{"formula": "low-density amorphous structure of InGaZnO4 at 5.24 grams per cubic centimetre", "case": "Zn atom (bonded to 4 O; 3.45 Å from the defect) at interstitial H (charge -1; as H on metal; nearest metals In at 1.9 Å, In at 2.1 Å, Ga at 3.1 Å, Ga at 3.1 Å and Zn at 3.4 Å)", "xc": "LAK on r²SCAN geometries", "remark": "such values missed their lab check; a learned potential made the glass; usually not the lowest form at this charge", "⁶⁷Zn C_Q [MHz]": -25.3}